Formula & Space group & Method & Mean net atomic charge of La from Bader analysis [e] & Mean net atomic charge of Ga from Bader analysis [e] & Mean net atomic charge of Ge from Bader analysis [e] \\
\hline
orthorhombic GaGe₂La₆ & No. 71 & r²SCAN & 0.84 & -1.88 & -1.58 \\